First-principles data

ZnO:Hf (P63mc, [Hf] = 2.6×10²¹ cm⁻³, 6.25% of Zn sites), ordered neutral dopants, r2SCAN lattice parameters of the pristine host, site symmetry 3m, spin-orbit coupling neglected / r2SCAN (remark: not checked against measurements; another form is close in energy, and other methods may prefer it) / ε<sub>F</sub> − ε<sub>c</sub> for rigid undoped-host bands at matched electron concentration 2.400 eV / electronic density of states at E<sub>F</sub> from the undoped band structure, rigidly filled with the same number of conduction electrons 5.1e+21 per eV per cm³
bare Ir(111) following oxygen adsorption, 23.6 × 10¹⁴ cm⁻² O added, surface unit cell of 0.76 nm² / rev-vdW-DF2//r²SCAN+rVV10 (remark: a rebuilt layer, which a real surface needn't reach; r2SCAN+rVV10 missed its lab check on level shifts; r2SCAN+rVV10's magnetism here may be an artefact) / surface work function 5.91 eV / Φ(modified) − Φ(unmodified) 0.14 eV
non-crystalline In–Ga–Zn oxide with [In]:[Ga]:[Zn] = 5:1:6, O atom (bonded to 1 In, 1 Ga and 1 Zn; to 2 In, 1 Ga and 1 Zn without the defect; 3.84 Å from the defect) at interstitial H (charge +1; as a hydroxyl; nearest metals In at 2.6 Å, Zn at 2.7 Å, In at 2.8 Å, In at 2.8 Å and Ga at 2.9 Å) / r2SCAN (remark: such values missed their lab check; a learned potential made the glass) / NQCC C_Q for ¹⁷O 3.91 MHz / quadrupole asymmetry parameter η 0.43
reactant complex (RC) for Ti(CH<sub>3</sub>)Cl<sub>3</sub> + HN(CH<sub>3</sub>)<sub>2</sub> → Ti(N(CH<sub>3</sub>)<sub>2</sub>)(CH<sub>3</sub>)Cl<sub>2</sub> + HCl (protolysis, gas phase), S = 0 / PBE0-D3(BJ)//ωB97X-D3(BJ) (remark: not checked against measurements) / enthalpy relative to the separated reactants at 298 K -70.5 kJ mol⁻¹
the reaction HCOOH* → HCO* + OH* on Ru(0001) precovered with 5.9 CH3 per nm², 1.02 nm² cell / harmonic transition-state theory on optB88-vdW//rev-vdW-DF2 (remark: the same calculation in rev-vdW-DF2 missed its lab check on clean surfaces' barriers; an adsorbed state may be short-lived) / log10 of the reverse rate constant in s⁻¹ at 300 °C, per site at unit coverages 5.6
reaction CoCl<sub>2</sub>* + Si* → CoCl* + SiCl* on Si-terminated CoSi<sub>2</sub>(111) precovered with 16.1 Si per nm², 1.12 nm² surface supercell / optB88-vdW//rev-vdW-DF2 (remark: this method puts whole depositions too far uphill; it may split as it lands) / reaction energy with each species adsorbed separately -0.05 eV
amorphous In-Ga oxide (In:Ga = 3:1), O atom (bonded to 2 In and 1 Ga; 2.50 Å from the defect) at an O vacancy (charge +2; the missing O was bonded to 4 In; nearest metals In at 2.5 Å, In at 2.6 Å, In at 2.7 Å, In at 2.8 Å and Ga at 2.9 Å) / r2SCAN (remark: not checked against measurements; a learned potential made the glass; without the cell's charged background, about 0.2 eV higher per unit of positive charge; with the core hole its sign may differ) / initial-state ΔBE(O 1s) vs. the O mean in the defect-free film 0.09 eV / O 1s binding energy shift in the initial-state approximation, relative to the same atom without the defect 0.34 eV
silicon dangling bond (three carbon neighbors) with added sulfur near the interface between SiO<sub>2</sub> and the polar faces of 4H-SiC, 0.8 Å from the SiO<sub>2</sub>/4H-SiC(0001) Si-face interface (interface 1), on the 4H-SiC side / r2SCAN (remark: one site in one model; the site was built around H, so may be tight; a lower structure may be missing; the passivant also bonds to other atoms; its depth differs with its charge; not checked against measurements) / energy gain on capture of a free S atom (positive if bound) without change of the charge state +1 1.80 eV / energy released on capture of an isolated sulfur atom from vacuum (E<sub>F</sub> − E<sub>V</sub> = 0 in 4H-SiC) 1.80 eV
gaseous ScH(NEtMe)2, name: bis(ethylmethylamido)hydridoscandium / ωB97M-V without VV10//ωB97X-D3(BJ) (remark: not checked against measurements) / electronic contribution to the mean static polarizability 20.4 Å3
the reaction Al(CH2CHCH2)* → Al* + CH2CHCH2* on Al-terminated NiAl(100) / harmonic transition-state theory on r²SCAN+rVV10//rev-vdW-DF2 (remark: the same calculation in rev-vdW-DF2 missed its lab check on barriers; the saddle has no imaginary mode on a rigid slab; the barrier may be too low, as DFT didn't follow the whole path) / log10 k<sub>fwd</sub> (s⁻¹) at 200 °C 9.1 / log10 k<sub>fwd</sub> (s⁻¹) at 300 °C 9.9 / log10 k<sub>fwd</sub> (s⁻¹) at 400 °C 10.5 / log10 of the reverse rate constant in s⁻¹ at 300 °C, per site at unit coverages 2.8
diamond-cubic Ge (space group Fd-3m), Al on Ge's site next to N on Ge's site, net spin 0 μB at charge 0 and 1 μB at charge -1 / HISS (remark: one charge is never the lowest (negative U); such values missed their lab check) / structural relaxation energy of the q = 0 state from the atomic positions of the q = -1 state 0.59 eV / Huang–Rhys factor in charge state 0, starting from the geometry of charge state -1 24 / effective phonon energy ħΩ in charge state 0, along the 0/-1 configuration coordinate 25 meV / effective phonon energy ħΩ in charge state -1, along the 0/-1 configuration coordinate 13 meV
gas-phase ligand exchange between ScBr<sub>3</sub> and Al(N(CH<sub>3</sub>)<sub>2</sub>)3 to form Sc(N(CH<sub>3</sub>)<sub>2</sub>)Br<sub>2</sub> and Al(N(CH<sub>3</sub>)<sub>2</sub>)2Br / r²SCAN-D4//ωB97X-D3(BJ) (remark: not checked against measurements) / Δ<sub>r</sub>H(298 K) -4.0 kJ mol⁻¹
a-InGaO (In:Ga = 1:2), Ga atom (bonded to 5 O; 3.65 Å from the defect) at an O vacancy (charge +2; the missing O was bonded to 2 Ga; nearest metals Ga at 1.9 Å, Ga at 2.7 Å, Ga at 2.8 Å, In at 2.8 Å and Ga at 3.1 Å) / LAK on r²SCAN geometries (remark: such values missed their lab check; a learned potential made the glass) / ⁷¹Ga quadrupolar coupling constant C_Q 20.8 MHz
amorphous-phase InGaZnO<sub>4</sub>, O atom (bonded to 1 In and 2 Ga; 2.67 Å from the defect) at an O vacancy (charge +2; the missing O was bonded to 2 In and 2 Ga; nearest metals In at 2.2 Å, Ga at 2.3 Å, Ga at 2.4 Å, In at 2.7 Å and Ga at 3.3 Å) / r2SCAN (remark: not checked against measurements; a learned potential made the glass; without the cell's charged background, about 0.2 eV higher per unit of positive charge; with the core hole its sign may differ) / initial-state ΔBE(O 1s) vs. the O mean in the defect-free film -0.24 eV / O 1s binding energy shift in the initial-state approximation, relative to the same atom without the defect 0.24 eV
ZnEt2 adsorbed on GaN(0001), with H on three in four of the top Ga atoms, coverage 0.95 per nm², reacted: split into ZnC2H5 (on H) and C2H5 (on Ga), 1 Zn-C bond opened / RPBE-D3//r²SCAN+rVV10 (remark: not checked against measurements; the slab has an unscreened polarization field; other products may be lower) / ΔE<sub>ads</sub>, reactive, from the gas phase (exothermic < 0) -1.94 eV
non-crystalline In–Ga–Zn oxide with [In]:[Ga]:[Zn] = 1:3:6, In atom (bonded to 5 O; to 6 O without the defect; 2.67 Å from the defect) at an O vacancy (charge +2; the missing O was bonded to 3 In and 1 Zn; nearest metals Zn at 2.4 Å, In at 2.4 Å, In at 2.5 Å, In at 2.7 Å and In at 2.9 Å) / HSE06 on r²SCAN geometries (remark: such values missed their lab check, which had only other elements; a learned potential made the glass; includes a lasting rearrangement of the glass) / ¹¹⁵In nuclear quadrupole coupling constant (C_Q) 267 MHz